{"compound": "C12H10Cl2ZnN2O4", "space_group": "P-1", "system": "+3% uniaxial strain along [100], other dimensions held", "method": "HSE06+D3", "calculated band gap [eV]": 3.78}
{"compound": "InAgZr", "space_group": "#189", "method": "LDA", "volume [Å³/atom]": 19.4}
{"compound": "MnGeO2", "space_group": "#36", "system": "+2% biaxial strain in the (010) plane", "method": "mBJ", "net magnetic moment [μB/atom]": 0.00}
{"compound": "MnMgSe2", "space_group": "#115", "system": "+2% biaxial strain in the (001) plane", "method": "AM05", "net magnetic moment [μB/atom]": 1.25}
{"compound": "Pb3Si13", "space_group": "#160", "system": "at 2 GPa", "method": "r2SCAN", "lattice constant a [Å]": 3.986, "lattice constant c [Å]": 79.02, "density [g/cm³]": 4.522, "mean distance to the nearest neighbour [Å]": 2.384, "shortest distance from Si to its first shell of neighbours [Å]": 2.316, "longest distance from Si to its first shell of neighbours [Å]": 2.635}
{"compound": "GaCd2CuS4", "space_group": "#31", "system": "on the lattice of CuCd2GaSe4", "method": "r2SCAN", "remark": "doubtful", "extinction coefficient at 589 nm": 0.301}
{"compound": "SnO2", "space_group": "#87", "system": "+2.25% shear strain between [100] and [001]", "method": "r2SCAN", "mean distance to the nearest neighbour [Å]": 2.055, "shortest distance from Sn to its first shell of neighbours [Å]": 2.046, "longest distance from Sn to its first shell of neighbours [Å]": 2.111}
{"compound": "Sn3Ge12Si", "space_group": "R3m", "method": "vdW-DF2", "remark": "doubtful: it includes the strain energy of another functional's geometry", "formation energy [eV/atom]": 0.15}
{"compound": "Ba2Ir3O8", "space_group": "C2/m", "system": "+2.4% biaxial strain in the (001) plane, other dimensions held", "method": "EV93", "remark": "doubtful: the average over energy may be far from the value at the Fermi level itself, and can even change the other way", "density of states within about 0.4 eV of the Fermi level [states/eV per atom]": 0.476}
{"compound": "MnCuRbTe2", "space_group": "#119", "system": "+1.2% uniaxial strain along [001]", "method": "PBEsol", "largest spin moment on one atom [μB]": 4.073, "energy relative to the unstrained cell [meV/atom]": 0.319, "uniaxial stress, positive in tension [GPa]": 0.347}
{"compound": "GdKSSe", "space_group": "#160", "method": "MACE-MPA-0 (machine-learned potential)", "bulk modulus [GPa]": 35}
{"compound": "AlCd2NS2", "space_group": "#36", "method": "TPSSh", "calculated smallest direct gap [eV]": 2.371}
{"compound": "FeCrV2", "space_group": "#225", "system": "+4.5% shear strain between [110] and [001]", "method": "HSE06", "calculated band gap [eV]": 0.00}
{"compound": "Sc2Te2ClBr", "space_group": "#8", "method": "vdW-DF-cx", "mean electron effective mass [m_e]": 1.38}
{"compound": "Ni3Pt2Y3", "space_group": "#189", "method": "SevenNet-0 (machine-learned potential)", "volume [Å³/atom]": 18.9}
{"compound": "Co8NiAg", "space_group": "P3m1", "system": "+2% biaxial strain in the (11-20) plane", "method": "r2SCAN", "density of states within about 0.2 eV of the Fermi level [states/eV per atom]": 0.614, "spin polarisation near the Fermi level [%]": -58.18, "largest spin moment on one atom [μB]": 1.872}